First-principles data

DFT (PBEsol) predicts that the neutral Sn_Si defect (3-fold site) in CSiSn [P3m1] (simulation box of 24 atoms) has an average outward relaxation of the first-neighbor shell around the defect of 0.117 angstrom and a maximum host-atom displacement Δr_max of 0.180 angstrom.

rVV10 gives the neutral Ge_In defect (site 2 of 3) in GeIn₃SbSe₇ [P3m1] (simulation box of 36 atoms) an average outward relaxation of the first-neighbor shell around the defect of -0.022 angstrom and a maximum host-atom displacement Δr_max of 0.099 angstrom.

PBE+D3(BJ) gives the neutral v_Ti defect in S₄SnTi [P3m1] (simulation box of 24 atoms) an average outward relaxation of the first-neighbor shell around the defect of -0.020 angstrom and a maximum host-atom displacement Δr_max of 0.115 angstrom.

DFT (PBEsol) predicts that the neutral Ti_Li defect in thiospinel LiS₄Ti₂ (simulation box of 28 atoms) has an average outward relaxation of the first-neighbor shell around the defect of -0.021 angstrom and a maximum host-atom displacement Δr_max of 0.218 angstrom.

DFT (PBE) gives the neutral v_Ti defect in ordered Ba₀.₅Sr₀.₅TiO₃ [Imm2] (simulation box of 30 atoms) an average outward relaxation of the first-neighbor shell around the defect of 0.174 angstrom and a maximum host-atom displacement Δr_max of 0.272 angstrom.

DFT (PBEsol) predicts that the neutral v_Mg defect (site 4 of 4) in ordered Sr₀.₂₅Ca₀.₇₅Mg₂ [P3m1] (simulation box of 36 atoms) has an average outward relaxation of the first-neighbor shell around the defect of -0.009 angstrom and a maximum host-atom displacement Δr_max of 0.069 angstrom.

DFT (PBEsol) predicts that the neutral v_O defect in O3-NaO₂Rh (simulation box of 28 atoms) has an average outward relaxation of the first-neighbor shell around the defect of -0.082 angstrom and a maximum host-atom displacement Δr_max of 0.091 angstrom.

r2SCAN meta-GGA gives the neutral C_N defect in CHfNZr [P3m1] (simulation box of 36 atoms) an average outward relaxation of the first-neighbor shell around the defect of -0.003 angstrom and a maximum host-atom displacement Δr_max of 0.027 angstrom.

r2SCAN meta-GGA predicts that a neutral Cu vacancy in AgCuS [Cmcm] (24-atom cell) has an average outward relaxation of the first-neighbor shell around the defect of -0.030 angstrom and a maximum host-atom displacement Δr_max of 0.292 angstrom.

DFT (PBEsol) gives a neutral P vacancy (site 5 of 5) in Ga3Al3P5As [P3m1] (36-atom cell) an average outward relaxation of the first-neighbor shell around the defect of -0.233 angstrom and a maximum host-atom displacement Δr_max of 0.338 angstrom.

r2SCAN meta-GGA gives a neutral W-on-Ti antisite (site 2 of 2) in Ti3WSi8 [C2] (36-atom cell) an average outward relaxation of the first-neighbor shell around the defect of -0.020 angstrom and a maximum host-atom displacement Δr_max of 0.225 angstrom.

DFT (PBE) predicts that a neutral Y vacancy in MgY2Te4 [P-6m2] (28-atom cell) has an average outward relaxation of the first-neighbor shell around the defect of -0.044 angstrom and a maximum host-atom displacement Δr_max of 0.214 angstrom.

r2SCAN+D3(BJ) gives the neutral v_Te defect (next to 3 Ti) in MoSe₂Te₂Ti [P3m1] (simulation box of 24 atoms) an average outward relaxation of the first-neighbor shell around the defect of 0.292 angstrom and a maximum host-atom displacement Δr_max of 0.997 angstrom.

DFT (PBEsol) predicts that a neutral Ca-on-Zn antisite in CaZn2P2 [P-3m1] (30-atom cell) has an average outward relaxation of the first-neighbor shell around the defect of 0.177 angstrom and a maximum host-atom displacement Δr_max of 0.191 angstrom.

r2SCAN meta-GGA predicts that a neutral Ti vacancy in HfTiO4 [Pmc21] (24-atom cell) has an average outward relaxation of the first-neighbor shell around the defect of 0.368 angstrom and a maximum host-atom displacement Δr_max of 1.123 angstrom.

r2SCAN meta-GGA gives the neutral v_N defect (next to 3 Ga and 3 Sc) in ordered Sc₀.₅Ga₀.₅N [Imma] (simulation box of 32 atoms) an average outward relaxation of the first-neighbor shell around the defect of -0.005 angstrom and a maximum host-atom displacement Δr_max of 0.296 angstrom.

DFT (PBEsol) gives the neutral v_Ga defect (site 1 of 2) in ordered In₀.₅GaAl₀.₅O₃ [Cm] (simulation box of 30 atoms) an average outward relaxation of the first-neighbor shell around the defect of 0.202 angstrom and a maximum host-atom displacement Δr_max of 0.487 angstrom.

r2SCAN meta-GGA gives the neutral v_S defect (next to 1 Hf and 2 Sn) in HfS₄Sn [Imma] (simulation box of 24 atoms) an average outward relaxation of the first-neighbor shell around the defect of 0.143 angstrom and a maximum host-atom displacement Δr_max of 0.445 angstrom.

DFT (PBEsol) gives the neutral v_Al defect in AlCuO₆Ti₂ [R3] (simulation box of 40 atoms) an average outward relaxation of the first-neighbor shell around the defect of 0.192 angstrom and a maximum host-atom displacement Δr_max of 0.243 angstrom.

DFT (PBE) predicts that the neutral v_N defect in C₃Hf₄N [Pm-3m] (simulation box of 32 atoms) has an average outward relaxation of the first-neighbor shell around the defect of 0.081 angstrom and a maximum host-atom displacement Δr_max of 0.081 angstrom.

DFT (PBEsol) predicts that the neutral v_Zr defect in HgZr₃ [Pm-3n] (simulation box of 32 atoms) has an average outward relaxation of the first-neighbor shell around the defect of -0.028 angstrom and a maximum host-atom displacement Δr_max of 0.222 angstrom.

r2SCAN meta-GGA predicts that the neutral v_Ge defect (site 2 of 2) in ordered Mg₀.₅Zn₀.₅Ge₂O₅ [Amm2] (simulation box of 48 atoms) has an average outward relaxation of the first-neighbor shell around the defect of 0.276 angstrom and a maximum host-atom displacement Δr_max of 1.075 angstrom.

DFT (PBEsol) predicts that a neutral Zn vacancy in Zn2Ga3AlO8 [R-3m] (28-atom cell) has an average outward relaxation of the first-neighbor shell around the defect of 0.085 angstrom and a maximum host-atom displacement Δr_max of 0.096 angstrom.

DFT (PBEsol) gives the neutral Ga_In defect in GaInO₃ II (simulation box of 30 atoms) an average outward relaxation of the first-neighbor shell around the defect of -0.132 angstrom and a maximum host-atom displacement Δr_max of 0.133 angstrom.